First-principles data

hexagonal Al₂C₂Ca (P6₃/mmc, #194); Meep, on r²SCAN with the gap of HSE06; wire-grid polarizer extinction ratio at 193 nm: 32.5 dB; transmission of the wire grid at 193 nm: 22 %
tetragonal BiGa₂Sb (I4̄2d, #122); Meep, on r²SCAN+rVV10; wire-grid polarizer extinction ratio at 193 nm: 10.1 dB; transmission of the wire grid at 193 nm: 28 %
orthorhombic Na₂PdS₂ (Cmc2₁, #36); Meep, on r²SCAN with the gap of HSE06; wire-grid polarizer extinction ratio at 193 nm: 26.3 dB; transmission of the wire grid at 193 nm: 28 %
monoclinic Cu₂NbO₆Ta (C2/m, #12), gap: own, wavelength: 193, period: 100, width: 30, height: 150; Meep, on r²SCAN+U; wire-grid polarizer extinction ratio at 193 nm: 31.8 dB; transmission of the wire grid at 193 nm: 28 %
rhombohedral trirhenium nonaiodide (R3̄m, #166); Meep, on r²SCAN with the gap of HSE06; wire-grid polarizer extinction ratio at 193 nm: 24.5 dB; transmission of the wire grid at 193 nm: 29 %
MgNi2V2O8 (Cmce), gap: HSE06, wavelength: 193, period: 100, width: 30, height: 150; an index that was given by hand (remark: with an index that was given by hand); wire-grid polarizer extinction ratio at 193 nm: 51.2 dB; transmission of the wire grid at 193 nm: 28 %; film refractive index at 193 nm: 2.19; imaginary part of the film's refractive index at 193 nm: 1.19
tetragonal Be₃Ru (I4/mmm, #139), gap: HSE06, wavelength: 193, period: 100, width: 30, height: 150; Meep, on r²SCAN; wire-grid polarizer extinction ratio at 193 nm: 25.2 dB; transmission of the wire grid at 193 nm: 30 %
monoclinic calcium pyroniobate, gap: HSE06, wavelength: 193, period: 100, width: 30, height: 150; an index that was given by hand (remark: with an index that was given by hand); wire-grid polarizer extinction ratio at 193 nm: 50.6 dB; transmission of the wire grid at 193 nm: 27 %; film refractive index at 193 nm: 2.25; imaginary part of the film's refractive index at 193 nm: 1.16